According to r2SCAN ΔSCF, an In atom (with a share of the trapped electrons; neighbours O at 2.19, 2.20, 2.23, 2.24 and 2.28 Å; nearest metal Ga at 2.95 Å; 1.85 Å from the defect) at an O vacancy (charge 0; the missing O was bonded to 3 In and 1 Ga; nearest metals Ga at 1.4 Å, In at 1.9 Å, In at 2.2 Å, In at 2.6 Å and Ga at 3.4 Å) in amorphous-phase InGaZnO4 (remark: not checked against measurements; a learned potential made the glass) has an In 3d XPS binding energy shift vs. the mean over In atoms in the defect-free film of -0.19 eV.